DFT results

Formula & Space group & Method & Separation of the Weyl points nearest the Fermi level by HSE06 [Å⁻¹] & Log10 of the conduction electrons per cm³ at 300 K by HSE06 \\
\hline
Sn2TeSe & #6 & HSE06 with spin-orbit coupling & 0.00 & 19.0 \\